orthorhombic V$_5$Au [Cmmm], Pd$_{\mathrm{Au}}$ center, 1 of 4 replaced by PET-OMat-S (machine-learned potential) -> substitution energy -0.31 eV
monoclinic In$_3$N$_2$P [Cc], Ge$_{\mathrm{P}}$ center, 1 of 6 replaced by r2SCAN+D3(BJ)-ATM (remark: doubtful) -> total spin magnetic moment of the cell 0.407 μB, maximum atom-resolved spin moment 0.105 μB